First-principles data

OH-terminated amorphous SiO2 (4.1 OH nm⁻²), bis(ethylcyclopentadienyl)ruthenium adsorbed on a full inhibitor layer of CF3COOH (bound by CF3COOH + OH* → C2O2F3* + H2O; 3.4 per nm²), 1.45 nm² of surface per supercell
functional: r2SCAN+rVV10
remark: not checked against measurements; crowded by its periodic images; one patch of a glass that a learned potential made; the slab has a lower form
E_ads of the molecule (negative = bound): -0.72 eV

amorphous Si3N4 with surface densities of 4.3 NH2 and 4.3 NH per nm², ethanol adsorbed, 1.16 nm² of surface per supercell
functional: r2SCAN+rVV10
remark: not checked against measurements; one patch of a glass that a learned potential made; the slab has a lower form
E_ads of the molecule (negative = bound): -0.88 eV

amorphous Al2O3 with 7.2 OH per nm², 3-hexyne adsorbed, 1.11 nm² cell
functional: optB88-vdW//r2SCAN+rVV10
remark: not checked against measurements; includes a surface proton's move; one patch of a glass that a learned potential made; the slab has a lower form
E_ads of the molecule (negative = bound): -0.90 eV

OH-terminated amorphous HfO2 (6.7 OH nm⁻²), (cyclopentadienyl)tris(dimethylamido)hafnium adsorbed on a full inhibitor layer of butylamine (bound by BuNH2 + OH* → C4H10N* + H2O; 4.2 per nm²), less one molecule per cell,, 1.19 nm² of surface per supercell
functional: HSE06-D3(BJ)//r2SCAN+rVV10
remark: not checked against measurements; one patch of a glass that a learned potential made
E_ads of the molecule (negative = bound): -0.85 eV

clean (111) surface of copper, MoCl5 adsorbed on a full inhibitor layer of butylphosphonic acid (bound by BuPO3H2 → PC4H10O3* + ½ H2; 5.4 per nm²), less one molecule per cell,, 1.48 nm² of surface per supercell
functional: r2SCAN+rVV10
remark: not checked against measurements; the adsorbed precursor is ionized, so this holds only at about one per cell; the reference layer relaxed to a lower form
E_ads of the molecule (negative = bound): -1.43 eV

clean (110) surface of tungsten, Mo(CO)6 adsorbed on a full inhibitor layer of acetylacetone (enol) (bound by Hacac → C5H7O2* + ½ H2; 2.7 per nm²), 1.48 nm² of surface per supercell
functional: optB88-vdW//r2SCAN+rVV10
remark: not checked against measurements
E_ads of the molecule (negative = bound): -0.50 eV

clean (110) surface of molybdenum, H2 adsorbed on a full inhibitor layer of 1,3-dimethylimidazol-2-ylidene (bound by IMe → C5H7N2* + ½ H2; 2.6 per nm²), 1.54 nm² of surface per supercell
functional: rev-vdW-DF2//r2SCAN+rVV10
remark: r2SCAN+rVV10 missed its lab check on layers' densities and losses
E_ads of the molecule (negative = bound): -0.09 eV

clean (0001) surface of ruthenium, (cyclopentadienyl)tris(dimethylamido)hafnium adsorbed on a full inhibitor layer of aniline (bound by aniline → C6H6N* + ½ H2; 1.9 per nm²), less one molecule per cell,, 1.57 nm² of surface per supercell
functional: optB88-vdW//r2SCAN+rVV10
remark: not checked against measurements
E_ads of the molecule (negative = bound): -1.83 eV

clean (100) surface of TiN, tricarbonyl(2,3-dimethylbutadiene)ruthenium adsorbed on a full inhibitor layer of acetic acid (bound by AcOH → C2H3O2* + ½ H2; 5.6 per nm²), less one molecule per cell,, 1.78 nm² of surface per supercell
functional: optB88-vdW//r2SCAN+rVV10
remark: not checked against measurements
E_ads of the molecule (negative = bound): -1.39 eV

Cu2O(100) model of the Cu native oxide, with 5.6 bridging OH sites per nm², 3-hexyne adsorbed, 1.43 nm² of surface per supercell
functional: r2SCAN+rVV10
remark: not checked against measurements
E_ads of the molecule (negative = bound): -0.80 eV